With HSE06 on r2SCAN geometries, we obtain for a Ga atom (bonded to 4 O; 3.90 Å from the defect) at an O vacancy holding one H (charge +1; as H on metal; the missing O was bonded to 1 In and 2 Ga; nearest metals Ga at 1.8 Å, Ga at 1.8 Å, In at 2.2 Å, Zn at 3.4 Å and In at 3.4 Å) in low-density a-InGaZnO4 (ρ = 5.53 g/cm³) (remark: such values missed their lab check; a learned potential made the glass) a gallium-71 quadrupolar coupling C_Q of 16.9 MHz.